DFT results

SiMe3(NHSiMe3) adsorbed on bare monoclinic WO3(001), coverage 0.92 per nm², intact
functional: r2SCAN+rVV10
remark: the gap nearly closes, so it's sensitive to the cell and method; at best metastable, as a reacted form is lower in r2SCAN+rVV10
slab deformation energy: 0.10 eV
molecular deformation energy on adsorption: 0.15 eV
interaction energy between the distorted adsorbate and distorted surface: -1.27 eV
adsorption energy contribution from nonlocal vdW correlation: -0.58 eV

gaseous CuF2, name: copper difluoride
functional: CCSD(T)//ωB97X-D3(BJ)
remark: not checked against measurements; a ground state's spin is unsure
adiabatic IP: 13.41 eV

the gas-phase dissociative electron attachment e⁻ + MoF5Cl → MoF5 + Cl⁻
functional: CCSD(T)//ωB97X-D3(BJ)
remark: not checked against measurements; some of this molecule's thresholds have a large triples correction
0 K thermochemical limit for the reaction: -1.50 eV

short-circuited TiN(111)/Hf₀.₅Zr₀.₅O₂(001)/TiN(111) capacitor with a polar Pca2_1 film and Ti-terminated electrodes, 8 cation planes thick, ordered alloy, rock-salt TiN strained to fit the film, abrupt single-domain model, polarization counted from cubic fluorite, with 1/2 O added for each outermost cation at its top interface
functional: LDA on r2SCAN+rVV10 geometries
remark: not checked against measurements; such voltages were far off in lab checks, mostly with the wrong sign
(φ_n^top − φ_n^bottom)/e at zero displacement field: -0.11 V

Mn at the coincidence interface of Mo(110) with Si-terminated 3C-SiC(111), one solute atom per 0.84 nm², matched at 6:5 surface cells, rotated by 19.5°, SiC strained by 2.3% and 0.2%
functional: r²SCAN
remark: this method missed its lab check; an idealized interface, with no sites tried inside the SiC
Rice-Wang change in cleavage work per impurity atom (negative when embrittling), impurity left on the Mo side of the cleaved interface: -0.40 eV
areal change in interface separation energy caused by the solute, solute left on the Mo surface: -0.08 J m⁻²

the reaction NH2* → NH* + H* on Mo(110) precovered with 7.1 NH per nm², 1.12 nm² cell
functional: rev-vdW-DF2
remark: not checked against measurements; the layer rearranges into a higher form than its reference, and a lower one may exist; the layer has a lower arrangement that the search missed; the search may have missed a lower arrangement of the layer
ΔE_r (each adsorbed species calculated separately): -0.55 eV

Nb at the Σ7 symmetric tilt grain boundary with [0001] tilt axis and (213̄0) boundary plane in hcp Ru, substituting for Ru 1.1 Å from the boundary plane, one solute atom per 0.61 nm²
functional: r²SCAN
remark: this method missed its lab check
energy of the segregated solute minus that of the solute on a substitutional site in bulk Ru: -0.57 eV

w-GaN:Gd with Gd at 4.17% of cation sites, stress-free, one quasi-random Ga46Gd2N48 cell, uniform polarization reversal through the layered hexagonal structure
functional: LDA
P_s = ΔP/2 along the c axis: 133.6 μC/cm2